Computed values

We ran AM05 on a niobium dopant on a titanium site (NbTi) in rutile (titania) (1 in 8) (remark: doubtful) and found that its net spin moment of the cell is 0.295 μB and its largest spin moment on one atom is 0.050 μB.
We ran r2SCAN+D3(BJ) on the neutral silicon vacancy (VSi) in Th₂SiGeO₈ [I4̄m2] (48-atom cell) and found that its net spin moment of the cell is 4 μB and its largest spin moment on one atom is 0.894 μB.
We ran SCAN on an aluminum dopant on a silicon site (AlSi) in GeSi₂O₆ [C2] (25% Al) and found that its net spin moment of the cell is 1 μB and its largest spin moment on one atom is 0.235 μB.
When the neutral hafnium vacancy (VHf) (site 2 of 2) in SnHf₂SiO₈ [Imm2] (24-atom cell) is calculated with r2SCAN meta-GGA, the net spin moment of the cell is 4 μB and the largest spin moment on one atom is 0.401 μB.
When an iron dopant on an aluminum site (FeAl) in In₂AlGaP₂As₂ [Fmm2] (1 in 4) is calculated with AM05 (remark: doubtful: the moment doesn't fit the electron count, so bands are partly filled on this k-mesh), the net spin moment of the cell is 4.487 μB and the largest spin moment on one atom is 3.278 μB.
We ran PBEsol0 on a zinc-on-boron substitution in wurtzite BN (1 of 18 replaced) (remark: doubtful) and found that its net spin moment of the cell is 0.500 μB and its largest spin moment on one atom is 0.094 μB.
We ran r2SCAN+rVV10 on a titanium dopant on an antimony site (TiSb) (site 1 of 2) in GeSb₂S₄ [R3m] (1 in 8) (remark: doubtful: the moment doesn't fit the electron count, so bands are partly filled on this k-mesh) and found that its net spin moment of the cell is 0.794 μB and its largest spin moment on one atom is 0.590 μB.
When a cobalt dopant on a manganese site (CoMn) in NiAs-type manganese(II) selenide (1 in 18) is calculated with DFT (PBE) (remark: doubtful: the moment doesn't fit the electron count, so bands are partly filled on this k-mesh), the net spin moment of the cell is 2.54 μB and the largest spin moment on one atom is 4.034 μB.